ωB97M-V//ωB97X-D3(BJ) gives the gas-phase dissociative ionization e⁻ + GaCl2(PH3) → GaCl(PH3) + Cl⁺ + 2 e⁻ (remark: not checked against measurements) a thermochemical threshold energy at 0 K of 15.24 eV. PBE0-D3(BJ)//ωB97X-D3(BJ) predicts that the gas-phase dissociative electron attachment e⁻ + TiCl4(PMe3) → TiCl3(PMe3)⁻ + Cl (remark: not checked against measurements) has a thermochemical threshold energy at 0 K of 1.72 eV. r2SCAN meta-GGA gives an In atom (bonded to 5 O; 2.60 Å from the defect) at interstitial H (charge +1; as a hydroxyl; nearest metals Zn at 2.4 Å, Zn at 2.5 Å, In at 2.6 Å, Zn at 2.7 Å and Zn at 3.0 Å) in amorphous In-Ga-Zn oxide (In:Ga:Zn = 1:3:2) (remark: such values missed their lab check, which had only other elements; a learned potential made the glass) a quadrupole coupling C_Q of ¹¹⁵In of -264 MHz and a field-gradient asymmetry η of 0.66. r²SCAN on PBEsol geometries predicts that Si randomly substituted for W in tetragonal WSi2 (space group I4/mmm, No. 139) (12.2 per 100 lattice sites, or 37% of the W sites) (remark: the lattice partly rebuilt itself on relaxing) has a density of states at the Fermi level of 0.28 states/(eV atom). ωB97M-V/SMD//B3LYP-D4 predicts that the wet-etch step in which aqueous HF2⁻ breaks the Ge-O bond of the SiGe oxide model Ge(OH)2F-OSiH3 (3 further explicit waters, etchant at 1 mol/L, associative path) (remark: this method missed its lab check) has a Gibbs energy barrier at 25 °C (largest rise from the reactants or any minimum reached first) of 31.0 kJ/mol and a log10 of the Eyring rate per bond in s⁻¹ (25 °C, 1 mol/L of etchant) of 7.4. harmonic transition-state theory on r²SCAN+rVV10//rev-vdW-DF2 gives the reaction IrCp(CO)2* → Ir(CO)2* + (Cp)* on Ir(211) (remark: the same calculation in rev-vdW-DF2 missed its lab check on barriers; the barrier may be too low, as DFT didn't follow the whole path; it probably has a faster way to split; an earlier saddle may be higher) a log10 of the backward rate constant in s⁻¹ (300 °C, per site at unit coverages) of 5.2 and a log10 of the reaction probability per collision from the gas (300 °C) of 0.0. ωB97X-D3(BJ) predicts that gaseous V(SiH3)Cl3⁻ (triplet, anion of: trichloro(silyl)vanadium) has a zero-point energy of 0.753 eV, a lowest harmonic wavenumber of 68 cm-1 and a highest harmonic wavenumber of 2150 cm-1. r²SCAN ΔSCF on r²SCAN+rVV10 geometries gives a surface Ga atom (bonded to 3 O, and to F of the adsorbate; 1.1 Å below the adsorbate-free surface's top heavy atom) beside intact adsorbed MoF6 on clean amorphous InGaZnO4 (coverage 0.86 per nm²) (remark: its lab check passed, but had no case like this; one small patch, and a learned potential made the glass; partly dissociated, with a bond stretched by over 18%; a bond of the surface opens) a core-level Ga 2p3/2 binding-energy shift (relative to the substrate's own line) of 1.03 eV, an initial-state part of the Ga 2p3/2 shift (relative to the substrate's own line) of 0.46 eV and a final-state (screening) part of the Ga 2p3/2 shift (relative to the substrate's own line) of 0.57 eV. rev-vdW-DF2 predicts that Ru(C2H5)(ads) → Ru(CH3CH)(ads) + H(ads) on the Ru(0001) surface has a C-H distance in the transition state (breaking bond) of 1.52 Å, a magnitude of the transition state's imaginary frequency (rigid slab) of 853 cm-1, a net Bader charge on the adsorbate in the transition state of -0.14 e and a zero-point correction to the forward barrier of -0.13 eV. DFT (PBEsol) predicts that the band of the antisymmetric N-H stretch of NH2 bonded to Hf (one mode per cell) at the reacting site after the step N-HfCl3* + NH3 → N-HfCl2(NH2)* + HCl (earlier: HfCl4 binds at N-H and loses Cl as HCl) on β-Si3N4(0001) with NH2 and NH coverages of 6.0 and 6.0 nm⁻² (1.5 nm² cell) (remark: such values missed their lab check in r2SCAN+rVV10; the product may have lower forms) has a harmonic wavenumber of 3441 cm-1. HSE06 on r²SCAN+rVV10 geometries predicts that polar orthorhombic (Pca21) ZrO2 with Gd on 6.25% of the cation sites and compensating vacancies on 1.56% of the O sites (clamped to the polar phase's (001) plane at -2% biaxial strain, in its own lowest orientation, one quasi-random Zr30Gd2O63 cell) (remark: not checked against measurements) has an energy relative to the polar Pca21 film of -22.5 meV per formula unit. RPBE on r²SCAN geometries gives the point defect Mo_i in tetragonal Ta4N3 (space group I4/mmm, No. 139) (an ordered alloy) (remark: not checked against measurements) a solution energy (against bulk Mo) of 7.89 eV. r²SCAN + T-matrix and Boltzmann transport gives Ru on In's site in zinc-blende InP (space group F-43m) (charge +1, no free-carrier scattering) (remark: this method missed its lab check on dopants that give free carriers; the defect's scattering is probably a little low) a threshold defect concentration (lowering the lattice thermal conductivity at 300 K by 10%) of 7.9e+18 cm⁻³ and a threshold defect concentration (lowering the lattice thermal conductivity at 300 K by 50%) of 1.2e+20 cm⁻³. RPBE//rev-vdW-DF2 gives CO on the Mo/Si-terminated (110) surface of tetragonal MoSi2 (remark: the same calculation in rev-vdW-DF2 missed its lab check) an adsorption energy (negative if bound) of -1.62 eV and a formation energy (against CH4(g), H2O(g) and H2(g)) of 1.09 eV. HSE06 ΔSCF on r²SCAN geometries predicts that the point defect C_O in beta-Ga2O3 (charge 0, on the O site with 3 Ga at 1.84 to 1.94 Å, atom: Ga with 5 O at 1.96 to 2.21 Å and 1 C at 1.97 Å, 2.0 Å from the defect) (remark: such values missed their lab check, which had only other elements) has a core-level Ga 2p binding-energy shift (relative to the same site in the perfect crystal) of -0.51 eV and a core-level Ga 2p binding-energy shift (relative to the mean over Ga's sites in the perfect crystal) of -0.56 eV. r²SCAN + SOC predicts that hexagonal Al2La2I (space group P63/mmc, No. 194) (r2SCAN structure) (remark: without dispersion, so weakly bound layers or chains may lie too far apart) has a product ρλ of resistivity and mean free path (constant mean free path, along a) of 21.7 ×10⁻¹⁶ Ω m², a product ρλ of resistivity and mean free path (constant mean free path, along c) of 179 ×10⁻¹⁶ Ω m² and a product ρλ of resistivity and mean free path (constant mean free path, from the conductivity's mean over directions) of 30.7 ×10⁻¹⁶ Ω m². r²SCAN+rVV10 on r²SCAN geometries gives interstitial Sn in a-SiCN:H with 39 at.% H (charge +2, Fermi level at mid-gap, mean over cells' lowest sites) (remark: not checked against measurements; the glass is a bond-switching model; the glass settled further in some cells) a solution energy (against bulk Sn) of 3.29 eV and a solution energy (against a free Sn atom) of -0.10 eV. r2SCAN meta-GGA predicts that v_Sc–v_O in cubic Sc2O3 (space group Ia-3, No. 206) (in its lowest form at each charge) (remark: not checked against measurements) has a lowest principal value of the elastic dipole (positive if it expands the crystal) (charge -1, Fermi level at the valence band top) of -0.5 eV, a middle principal value of the elastic dipole (positive if it expands the crystal) (charge -1, Fermi level at the valence band top) of 8.3 eV and a highest principal value of the elastic dipole (positive if it expands the crystal) (charge -1, Fermi level at the valence band top) of 9.8 eV. r2SCAN meta-GGA gives the Σ5 (001) twist grain boundary in rock-salt TiN a shortest N-N distance of 2.70 Å, a shortest N-Ti distance of 1.93 Å and a shortest Ti-Ti distance of 2.76 Å. rev-vdW-DF2 gives the TiI4* + AlH2* → AlH2I* + TiI3* step on the (110) surface of Al3Ti with Al termination a Ti-I distance in the transition state (breaking bond) of 3.76 Å, a I-Al distance in the transition state (forming bond) of 2.90 Å, a magnitude of the transition state's imaginary frequency (rigid slab) of 32 cm-1, a net Bader charge on the adsorbate in the transition state of -1.66 e and a zero-point correction to the forward barrier of -0.02 eV. DFT-LDA gives wurtzite GaN with Er on 41.7% of the cation sites (stress-free, one quasi-random Ga28Er20N48 cell) (remark: not checked against measurements) a static permittivity perpendicular to c (at fixed strain) of 11.55 and a static permittivity along c (at fixed strain) of 14.37. LAK on r²SCAN geometries gives an O atom (bonded to 4 In; 2.44 Å from the defect) at an O vacancy holding two H (charge 0; as two H on metals; the missing O was bonded to 4 In; nearest metals In at 2.1 Å, In at 2.2 Å, In at 2.7 Å, In at 3.0 Å and In at 3.5 Å) in amorphous ternary oxide containing indium and zinc in a mole ratio of 2 to 1 (remark: such values missed their lab check; a learned potential made the glass; the structure isn't a minimum in HSE06) a quadrupole coupling C_Q of ¹⁷O of -2.19 MHz. PBE0-D3(BJ) on r²SCAN+rVV10 geometries gives one Ar atom in normal-density amorphous SiO2 generated by bond switching (remark: the same calculation in r2SCAN+rVV10 missed its lab check on average over such films; the glass is a bond-switching model) a barrier to permeation (highest point of the easiest path through the glass, relative to the free gas, median over 5 cells) of 1.03 eV and a barrier to diffusion (highest point of the easiest path through the glass, relative to the lowest site, median over 5 cells) of 1.15 eV. r²SCAN with HSE06 band edges predicts that the point defect P_i in zinc-blende CdS (in the growth that favours it most, with chemical potentials relative to the elements of 0 eV for P) (remark: a lower state may be missing; an unsure finite-size correction; not checked against measurements) has a formation energy with Fermi level at valence band top (charge +3) of 0.02 eV. RPBE//rev-vdW-DF2 gives Mo(NH3)I* on the Mo/N-terminated β-Mo2N(001) surface (remark: the same calculation in rev-vdW-DF2 missed its lab check) a formation energy (against Mo(s), HI(g), NH3(g) and H2(g)) of -0.86 eV. r²SCAN with semicore states predicts that a Zn atom (bonded to 4 O at 1.91 to 2.06 Å) (the higher in coupling of 2 such) in amorphous ternary oxide containing gallium and zinc in a mole ratio of 1 to 5 (defect-free, quenched sample 2) (remark: such values missed their lab check; a learned potential made the glass) has a quadrupole coupling C_Q of ⁶⁷Zn of 24.0 MHz. LAK + defect scattering theory gives the point defect v_Pt in trigonal Al3Pt2 (space group P-3m1, No. 164) (remark: not checked against measurements; spin-orbit coupling would change it) a residual resistivity in the dilute limit (averaged over directions) of 14.4 μΩ cm per at.%. r2SCAN meta-GGA predicts that v_O–v_La in hexagonal La2O3 (in its lowest form at each charge) (remark: not checked against measurements) has a relaxation volume (charge -1, Fermi level at the valence band top) of 6.9 Å³, a relaxation volume (charge -1, Fermi level at the conduction band bottom) of 6.6 Å³, a slope of the formation energy with tensile biaxial strain in the (001) plane (charge -1, Fermi level at the valence band top) of -64 meV/%, a slope of the formation energy with tensile strain under uniaxial stress along [100] (charge -1, Fermi level at the valence band top, minimum over orientations) of -14 meV/% and a slope of the formation energy with tensile strain under uniaxial stress along [100] (charge -1, Fermi level at the valence band top, maximum over orientations) of -8 meV/%. r²SCAN-D4//PBE0-D3(BJ) predicts that the gas-phase reaction SiBr(OMe)3 → Si(OMe)3 + Br has a bond dissociation enthalpy at 298 K of 418.1 kJ/mol. r²SCAN-D4//ωB97X-D3(BJ) gives the gas-phase dissociative ionization e⁻ + GaH2Me → GaH2 + CH3⁺ + 2 e⁻ (remark: not checked against measurements) a thermochemical threshold energy at 0 K of 13.13 eV. RPBE ΔSCF on r²SCAN+rVV10 geometries gives an N atom (bonded to H, and to 2 Al and Ni of the surface) of intact adsorbed NH on bare NiAl (110) substrate (coverage 1.08 per nm²) (remark: not checked against measurements) a core-level N 1s binding-energy shift (relative to N bonded to 3 H in gaseous NH3, after adding the adsorbate-free surface's work function) of -4.06 eV. ωB97M-V//ωB97X-D3(BJ) gives the reactant complex of the gas-phase ligand exchange Pt(acac)2 + Zn(C2H5)2 → Pt(C2H5)(acac) + Zn(C2H5)(acac) (singlet; acac: acetylacetonate) (remark: not checked against measurements) an enthalpy at 298 K relative to the separated reactants of -58.1 kJ/mol.